Calculations on a (1 0 0) slab of Pb3Sn2Se2Te3 (space group C2/m) (film 19.1 angstroms in thickness) with HSE12 yield an E_vac − E_VBM of 4.54 eV.
Calculations on the (10-10) surface of LiRhSe2 (space group P-3m1) (6.5 Å film) with AM05 yield an E_vac − E_VBM of 5.22 eV.
With mBEEF, we obtain for a (11-20) slab of Ge5Si4C (space group R3m) (film 3.8 angstroms in thickness) an E_vac − E_VBM of 5.00 eV.
With rVV10, we obtain for a 2D sheet of Mg2NiBr6 (space group C2/m) (1 monolayer) an E_vac − E_VBM of 6.55 eV.
With r2SCAN, we obtain for a 2D sheet of ordered Ga0.5Al0.5Se (remark: doubtful) an E_vac − E_VBM of 5.70 eV.
With PBEsol, we obtain for a (1 0 0) slab of CsNaPtAs2 (space group Cmcm) (film 6.8 angstroms in thickness) an E_vac − E_VBM of 1.35 eV.
With HISS, we obtain for a (1 0 0) slab of Ba2HgSbBi (space group Cmc21) (film 4.9 angstroms in thickness) an E_vac − E_VBM of 3.01 eV.
With HISS, we obtain for a (1 0 0) slab of copper germanium sulphide (space group Cmc21) (film 11.0 angstroms in thickness) an E_vac − E_VBM of 6.11 eV.